PBE0-D3(BJ)//ωB97X-D3(BJ) run on the gas-phase dissociative electron attachment e⁻ + CF3CN → CF3C⁻ + N, parent molecule: trifluoroacetonitrile (remark: not checked against measurements) finished: reaction threshold energy from thermochemistry at 0 K = 6.57 eV
PBE0-D3(BJ)//ωB97X-D3(BJ) run on gas-phase reaction e + Mo(CO)2(N2) → N2⁺ + Mo(CO)2 + 2e (remark: not checked against measurements; a ground state's spin is unsure) finished: reaction threshold energy from thermochemistry at 0 K = 17.11 eV
CCSD(T)//ωB97X-D3(BJ) run on dissociative attachment process e + OsO2Cl → Cl⁻ + OsO2 in the gas phase (remark: not checked against measurements; some of this molecule's thresholds have a large triples correction) finished: reaction threshold energy from thermochemistry at 0 K = 0.53 eV
CCSD(T)//ωB97X-D3(BJ) run on gas-phase dissociative ionization e⁻ + Ta(NMe2) → Ta⁺ + NMe2 + 2 e⁻ (remark: not checked against measurements; an atom's spin-orbit lowering may be too small) finished: reaction threshold energy from thermochemistry at 0 K = 11.20 eV
PBE0-D3(BJ)//ωB97X-D3(BJ) run on gas-phase dissociative electron attachment e⁻ + AlF3(OMe2) → AlF3⁻ + Me2O (remark: not checked against measurements) finished: reaction threshold energy from thermochemistry at 0 K = 0.41 eV
PBE0-D3(BJ)//ωB97X-D3(BJ) run on gas-phase dissociative electron attachment e⁻ + TiCpF2 → TiF2⁻ + Cp (remark: not checked against measurements) finished: reaction threshold energy from thermochemistry at 0 K = 3.24 eV
ωB97M-V//ωB97X-D3(BJ) run on gas-phase dissociative ionization e⁻ + InMe2I → InMe2⁺ + I + 2 e⁻ (remark: not checked against measurements) finished: reaction threshold energy from thermochemistry at 0 K = 8.95 eV
B2GP-PLYP-D3(BJ)//ωB97X-D3(BJ) run on dissociative electron capture by gaseous MoCl2I to give MoCl2⁻ and atomic iodine (remark: not checked against measurements) finished: reaction threshold energy from thermochemistry at 0 K = 0.41 eV
CCSD(T)//ωB97X-D3(BJ) run on gas-phase dissociative ionization e⁻ + SbMe3 → SbMe2 + CH3⁺ + 2 e⁻ (remark: not checked against measurements) finished: reaction threshold energy from thermochemistry at 0 K = 12.30 eV
B2GP-PLYP-D3(BJ)//ωB97X-D3(BJ) run on dissociative attachment process e + VCl3(SH) → Cl⁻ + VCl2(SH) in the gas phase (remark: not checked against measurements) finished: reaction threshold energy from thermochemistry at 0 K = 0.03 eV
PBE0-D3(BJ)//ωB97X-D3(BJ) run on the gas-phase ion-pair formation e⁻ + AsH2(NEtMe) → AsH(NEtMe)⁺ + H⁻ + e⁻ (remark: not checked against measurements) finished: reaction threshold energy from thermochemistry at 0 K = 8.83 eV
CCSD(T)//ωB97X-D3(BJ) run on gas-phase dissociative electron attachment e⁻ + ScH(NHMe)2 → Sc(NHMe)2⁻ + H (remark: not checked against measurements) finished: reaction threshold energy from thermochemistry at 0 K = 2.38 eV
r2SCAN-D4//ωB97X-D3(BJ) run on the gas-phase dissociative ionization e⁻ + WCl2Br3 → WClBr3⁺ + Cl + 2 e⁻ (remark: not checked against measurements) finished: reaction threshold energy from thermochemistry at 0 K = 10.56 eV
ωB97M-V//ωB97X-D3(BJ) run on the gas-phase ion-pair formation e⁻ + BFBr2 → BFBr⁺ + Br⁻ + e⁻ (remark: not checked against measurements) finished: reaction threshold energy from thermochemistry at 0 K = 8.66 eV
r2SCAN-D4//ωB97X-D3(BJ) run on gas-phase electron-impact dissociative ionization Al(CF3) + e⁻ → Al⁺ + CF3 + 2e⁻ (remark: not checked against measurements) finished: reaction threshold energy from thermochemistry at 0 K = 8.93 eV
ωB97M-V//ωB97X-D3(BJ) run on the gas-phase dissociative electron attachment e⁻ + HfFCl3 → HfFCl2 + Cl⁻ (remark: not checked against measurements) finished: reaction threshold energy from thermochemistry at 0 K = 1.67 eV
B2GP-PLYP-D3(BJ)//ωB97X-D3(BJ) run on dissociative electron attachment to gas-phase TaCl5(AsH3) producing TaCl5⁻ and AsH3 (remark: not checked against measurements) finished: reaction threshold energy from thermochemistry at 0 K = -1.80 eV
PBE0-D3(BJ)//ωB97X-D3(BJ) run on dissociative electron capture by gaseous CClBrI2 to give CClI2⁻ and atomic bromine (remark: not checked against measurements) finished: reaction threshold energy from thermochemistry at 0 K = -0.08 eV
ωB97M-V//ωB97X-D3(BJ) run on the gas-phase dissociative electron attachment e⁻ + CuCp(CNMe) → Cu(CNMe) + Cp⁻, CNMe: methyl isocyanide (remark: not checked against measurements) finished: reaction threshold energy from thermochemistry at 0 K = 1.95 eV
CCSD(T)//ωB97X-D3(BJ) run on dissociative attachment process e + ZrCl2 → Cl⁻ + ZrCl in the gas phase (remark: not checked against measurements; a ground state's spin is unsure) finished: reaction threshold energy from thermochemistry at 0 K = 1.92 eV
PBE0-D3(BJ)//ωB97X-D3(BJ) run on gas-phase dissociative electron attachment e⁻ + Sn(iPr)(NMe2)2 → Sn(iPr)(NMe2)⁻ + NMe2 (remark: not checked against measurements) finished: reaction threshold energy from thermochemistry at 0 K = 0.49 eV
r2SCAN-D4//ωB97X-D3(BJ) run on gas-phase dissociative electron attachment e⁻ + AlCl2(OPh) → AlCl(OPh)⁻ + Cl (remark: not checked against measurements) finished: reaction threshold energy from thermochemistry at 0 K = 2.84 eV
PBE0-D3(BJ)//ωB97X-D3(BJ) run on the gas-phase dissociative electron attachment e⁻ + BMe(NH2)2 → BMe(NH2) + NH2⁻ (remark: not checked against measurements) finished: reaction threshold energy from thermochemistry at 0 K = 4.76 eV
r2SCAN-D4//ωB97X-D3(BJ) run on gas-phase dissociative electron attachment e⁻ + ZrCp(OH)3 → Zr(OH)3⁻ + Cp (remark: not checked against measurements) finished: reaction threshold energy from thermochemistry at 0 K = 3.60 eV
r2SCAN-D4//ωB97X-D3(BJ) run on electron-induced dipolar dissociation of gaseous ReBr2 into Br⁻ and ReBr⁺ (remark: not checked against measurements) finished: reaction threshold energy from thermochemistry at 0 K = 8.44 eV
r2SCAN-D4//ωB97X-D3(BJ) run on gas-phase dissociative ionization e⁻ + SnMeCl2 → SnMeCl + Cl⁺ + 2 e⁻ (remark: not checked against measurements) finished: reaction threshold energy from thermochemistry at 0 K = 15.73 eV
B2GP-PLYP-D3(BJ)//ωB97X-D3(BJ) run on dissociative electron ionisation of an isolated OsI3 molecule giving neutral OsI2, I⁺ and 2 outgoing electrons (remark: not checked against measurements; includes a large, rough spin-orbit shift) finished: reaction threshold energy from thermochemistry at 0 K = 12.62 eV
CCSD(T)//ωB97X-D3(BJ) run on gas-phase dissociative electron attachment e⁻ + GeCl(NMe2) → GeCl + NMe2⁻ (remark: not checked against measurements) finished: reaction threshold energy from thermochemistry at 0 K = 2.91 eV
PBE0-D3(BJ)//ωB97X-D3(BJ) run on dissociative attachment process e + Hf(O)H2 → H⁻ + Hf(O)H in the gas phase (remark: not checked against measurements) finished: reaction threshold energy from thermochemistry at 0 K = 2.28 eV
B2GP-PLYP-D3(BJ)//ωB97X-D3(BJ) run on dissociative ionization of gaseous HI by electron impact to form I⁺ + H + 2 e⁻ (remark: not checked against measurements) finished: reaction threshold energy from thermochemistry at 0 K = 13.13 eV
r2SCAN-D4//ωB97X-D3(BJ) run on gas-phase dissociative ionization e⁻ + Hf(EtCp)(NMe2)3 → Hf(EtCp)(NMe2)2 + NMe2⁺ + 2 e⁻ (remark: not checked against measurements; a ground state's spin is unsure; the ion is taken intact, though it has a lower isomer) finished: reaction threshold energy from thermochemistry at 0 K = 12.23 eV
B2GP-PLYP-D3(BJ)//ωB97X-D3(BJ) run on electron-induced dipolar dissociation of gaseous CoOF into F⁻ and CoO⁺ (remark: not checked against measurements) finished: reaction threshold energy from thermochemistry at 0 K = 10.41 eV